First-principles data

HSE06 on r2SCAN geometries predicts that a Ga atom (bonded to 4 O; 3.54 Å from the defect) at an O vacancy holding two H (charge +2; as one H on metal and a hydroxyl; the missing O was bonded to 2 Ga and 1 Zn; nearest metals Ga at 1.8 Å, Ga at 1.9 Å, Zn at 2.5 Å, Zn at 3.9 Å and Ga at 3.9 Å) in amorphous InGaZnO4 (remark: such values missed their lab check; a learned potential made the glass) has a gallium-71 quadrupolar coupling C_Q of -8.9 MHz.